First-principles data

[rev-vdW-DF2//r2SCAN+rVV10] α-cristobalite SiO2(101) with 4.9 single silanols per nm², reaction O-Mg(EtCp)* + O3 → O-Mg(EtCpO3)* (oxidant's insertion; following O-H* + Mg(EtCp)2 → O-Mg(EtCp)* + EtCpH; the grafted Mg is bonded to one O and one OH of the surface), 1.63 nm² cell (remark: not checked against measurements): adsorption energy prior to reaction, negative for binding = -0.57 eV, reaction energy relative to the separated reactants = -1.08 eV, product energy referenced to the separated reactants, at the energetically preferred site found = -1.15 eV